Calculated properties

When gaseous Ti(NMe2)⁺ (triplet, cation of: (dimethylamido)titanium) is calculated with ωB97X-D3(BJ), the zero-point energy is 2.222 eV.